We ran PBE0-D3(BJ) on r2SCAN+rVV10 geometries on the reaction Al-O + H2 → Al-H + H-O of one molecule with one Al-O bond in Al2O3 in the amorphous state (one bond chosen as representative, 1.79 Å long, coordination 5 O at the attacked Al and 3 Al at the leaving O, angles to the bond at that O 121° and 129°) (remark: a learned potential made the glass; the attacked bond doesn't fully break) and found that its computed band gap E_g of the simulation cell (Γ point, product) is 5.97 eV.
We ran transition-state theory on rev-vdW-DF2//r2SCAN+rVV10 on the reaction MoCl5 → MoCl4* + Cl* at a full inhibitor layer of butanethiol (bound by BuSH + OH* → C4H9S* + H2O; 3.0 per nm²), less one molecule per cell, on hydroxylated ZrO2(-111) in the monoclinic phase, with 4.5 bridging OH/nm² (1.33 nm² supercell, gas pressure 10 Pa) (remark: not checked against measurements; from a constrained structure, not a true saddle; the product can fall back, so it assumes a further step that takes 1 s; the true top may be higher; with estimated vibrations) and found that its lg(r_net / s⁻¹) per site, competing pathways excluded, T = 250 °C is -1.8, its lg(r_net / s⁻¹) per site, competing pathways excluded, T = 400 °C is -1.5 and its lg(r_net / s⁻¹) per site, competing pathways excluded, T = 550 °C is -3.1.